1. an intermediate of the gas-phase ligand exchange CrO2Cl2 + BH3 → CrH(O)2Cl + BH2Cl, singlet, with both the old and the new bonds: PBE0-D3(BJ)//ωB97X-D3(BJ) (remark: not checked against measurements) enthalpy at 298 K relative to the separated reactants -54.5 kJ/mol
2. product complex of the gas-phase oxygen transfer CoCp(CO) + N2O → CoOCp(CO) + N2, triplet state: PBE0-D3(BJ)//ωB97X-D3(BJ) (remark: not checked against measurements) enthalpy at 298 K relative to the separated reactants -95.7 kJ/mol
3. intermediate in the gas-phase formation of RhH(SiH₃)Cl(PF₃)₂ from RhCl(PF₃)₂ and SiH₄ via oxidative addition, spin multiplicity 1, containing both the breaking and the forming bonds: r²SCAN-D4//ωB97X-D3(BJ) (remark: not checked against measurements) enthalpy at 298 K relative to the separated reactants -83.5 kJ/mol
4. the reactant complex of the gas-phase ligand exchange AlH(CH3)2 + Al(C2H5)3 → Al(C2H5)(CH3)2 + AlH(C2H5)2, singlet: PW6B95-D3(BJ)//ωB97X-D3(BJ) (remark: not checked against measurements) enthalpy at 298 K relative to the separated reactants -96.4 kJ/mol